DFT results

We ran GGA-PBE on the (0 1 0) facet of WGeSi in Cmcm, #63 (12.1 Å thick) and found that its surface energy γ is 1.81 J m-2. We ran GGA-PBEsol on the (11-20) facet of ordered PbS0.5Se0.5 in R-3m, #166 (8.5 Å thick) and found that its surface energy γ is 0.35 J m-2. When the (11-20) facet of ordered Sr0.5Ca0.5O in P-6m2, #187 (3.4 Å thick) is calculated with GGA-PBEsol, the surface energy γ is 0.72 J m-2. When the (1 0 0) facet of alpha-PbO2-type GeO2 (4.3 Å thick) is calculated with rigid-ion Morse (force field), the surface energy γ is 2.71 J m-2. We ran revPBE on the (1 0 0) facet of WTiO5 in Pmn2_1, #31 (9.5 Å thick) (remark: doubtful: it includes the strain energy of another functional's geometry) and found that its surface energy γ is 0.61 J m-2. We ran GGA-PBE on the (1 0 0) facet of tetragonal TiSrO3 in I4/mcm, #140 (8.3 Å thick) and found that its surface energy γ is 0.94 J m-2. When the (0 1 0) facet of NiCoB2 in Amm2, #38 (4.4 Å thick) is calculated with GGA-PBE, the surface energy γ is 2.83 J m-2. When the (100) surface of ZrNiSi2 in Pmn21 (3.9 Å film) is calculated with PET-OMat-S (machine-learned potential), the surface energy γ is 1.44 J m-2. We ran r2SCAN+rVV10 on the (10-11) facet of CuNi2Co2 in R-3m, #166 (8.5 Å thick) (remark: doubtful: it includes the strain energy of another functional's geometry) and found that its surface energy γ is 2.77 J m-2. We ran GGA-PBE on the (11-20) facet of SnMgAs2 in R3m, #160 (6.4 Å thick) and found that its surface energy γ is 0.51 J m-2. We ran r2SCAN+D3(BJ) on the (0 0 1) facet of rock-salt BaSe (6.7 Å thick) and found that its surface energy γ is 0.41 J m-2. When the (0 0 1) facet of tetragonal rutile SnO2 (8.0 Å thick) is calculated with GGA-PBEsol, the surface energy γ is 2.09 J m-2. We ran PET-OMat-S (machine-learned potential) on the (1 0 0) facet of Cu3Sc in I4/mmm, #139 (5.9 Å thick) and found that its surface energy γ is 1.37 J m-2. We ran GGA-PBEsol on the (1 0 0) facet of SnPdAuAg in Pmn2_1, #31 (9.4 Å thick) and found that its surface energy γ is 0.90 J m-2. When the (0 1 0) facet of orthorhombic AlAgO2 (3.4 Å thick) is calculated with LAK (remark: doubtful: it includes the strain energy of another functional's geometry), the surface energy γ is 1.58 J m-2. When the (11-20) facet of AlLiS2 in P3m1, #156 (7.5 Å thick) is calculated with PET-OMat-S (machine-learned potential), the surface energy γ is 0.27 J m-2.